Simulation summary

At the r2SCAN meta-GGA level, ordered Sc2Se2.5S0.5 (C2/m) shows an interband contribution to ε2 at 3 eV of 11 and an interband contribution to ε2 at 5 eV of 7.6. At the r2SCAN meta-GGA level, Ho3GaS6 (Cmc21) shows a holmium 5d occupation number per atom of 1.8, a gallium 4s occupation number per atom of 0.9, a Ga 4s-band center vs. VBM (occupied states) of -7.65 eV, a gallium 4p occupation number per atom of 1.7, a sulfur 3p occupation number per atom of 4.7 and a S 3p-band center vs. VBM (occupied states) of -2.08 eV. According to r2SCAN meta-GGA, Y3HfPd12 (P4/mmm) has a color coordinate L* of 78, a redness (a*) of -1, a colour coordinate b* of -6 and a chroma C* of 6. At the r²SCAN+rVV10 level, LiTl2RhCl6 (P-3m1) shows an average QTAIM charge of Li of 0.90 e, an average QTAIM charge of Tl of 0.79 e, an average QTAIM charge of Rh of 0.98 e and an average QTAIM charge of Cl of -0.58 e. According to r²SCAN+rVV10, C14H11Cl2N (P21) has a carbon 2p occupation number per atom of 2.8, a C 2p-band center vs. VBM (occupied states) of -5.02 eV, a hydrogen 1s occupation number per atom of 0.7, a H 1s-band center vs. VBM (occupied states) of -5.77 eV, a nitrogen 2p occupation number per atom of 3.5 and a N 2p-band center vs. VBM (occupied states) of -3.47 eV. At the r²SCAN+rVV10 level, V2Se3 (C2/m) shows an energy above the hull (EAH) of 158 meV atom⁻¹, a crystal binding energy relative to isolated atoms of 4.45 eV per atom and a ρ_calc of 5.57 g/cc. At the r²SCAN+rVV10 level, AgPbMgCl5 (C2/c) shows an average Bader volume of Ag of 20.9 Å3, an average Bader volume of Pb of 25.7 Å3, an average Bader volume of Mg of 5.5 Å3 and an average Bader volume of Cl of 29.9 Å3. According to r2SCAN meta-GGA, CsPu3F9 (Amm2) has an energy above the hull (EAH) of 118 meV atom⁻¹, a crystal binding energy relative to isolated atoms of 5.18 eV per atom, a ρ_calc of 5.95 g/cc and a formation energy E_f calculated with spin–orbit coupling (SOC) of -3.738 eV per atom. According to r2SCAN meta-GGA, CeOs4As12 (Im-3) has a g(EF) of 0.15 per eV per atom. At the r2SCAN meta-GGA level, BaZrZn4 (P6/mmm) shows a volume per atom of 22 Å^3/atom. At the r2SCAN meta-GGA level, YAg2Al2 (P4/nmm) shows an absorption cross section per unit volume of a small sphere in water from 400 to 700 nm of 24 μm²/μm³ and an absorption cross section per unit volume of a small sphere in water from 700 to 1350 nm of 5.1 μm²/μm³. According to r²SCAN+rVV10, La4Sb2AsN2 (C2/m) has an elastic tensor component C11 of 62.1 GPa, an elastic tensor component C12 of 23.7 GPa, an elastic tensor component C13 of 19.2 GPa, an elastic tensor component C22 of 91.0 GPa, an elastic tensor component C23 of 43.2 GPa and an elastic tensor component C33 of 65.7 GPa. At the r²SCAN+rVV10 level, KY3Ag2Se6 (C2/m) shows an electron m* (∥ b) of 0.48 m₀, an effective mass mn* for electrons 6° away from the c axis of 0.63 m₀ and an electron mass in a direction 6° away from the perpendicular to the b–c plane of 1.6 m₀. At the r2SCAN meta-GGA level, CaAl2Sn2 (P-3m1) shows an interband contribution to ε2 at 0.5 eV of 5.4, an interband contribution to ε2 at 0.75 eV of 2.1, an interband contribution to ε2 at 1 eV of 1.6, an interband contribution to ε2 at 1.25 eV of 3.3, an interband contribution to ε2 at 1.5 eV of 5.3 and an interband contribution to ε2 at 2 eV of 20. At the r2SCAN meta-GGA level, Pt4B (I41/amd) shows a platinum 5d occupation number per atom of 8.9, a centroid of the occupied Pt 5d PDOS (EF = 0) of -3.32 eV, a boron 2p occupation number per atom of 2.4 and a centroid of the occupied B 2p PDOS (EF = 0) of -5.86 eV. At the r²SCAN+rVV10 level, Ca5MgTe6 (C2/m) shows an electron DOS effective mass of 0.95 m₀, a Nc at 300 K of 2.3e+19 per cm³, an energy separation to the next conduction band of 0.53 eV, a valence-band hole effective mass of 0.64 m₀, an effective hole mass for density of states calculations of 1.0 m₀ and an effective density of states at the valence band edge at 300 K of 2.5e+19 per cm³.